Calculations on Ru on Al's site in wurtzite AlN (P63mc) (charge +2, spin 1/2, about Cs symmetry, nucleus: N with 1 Ru at 1.86 Å and 3 Al at 1.96 to 2.01 Å, 1.86 Å from the atom with the most spin) with DD-PBE0 on HSE06 geometries yield an isotropic part of the nitrogen-14 hyperfine tensor of 0.57 MHz, a ¹⁴N dipolar HFCC A_dip (A∥ = A_iso + 2A_dip) of 5.76 MHz, an e²Qq/h (¹⁴N) of 1.92 MHz and a site spin magnetisation (Voronoi-cell integration) of 0.090 electrons.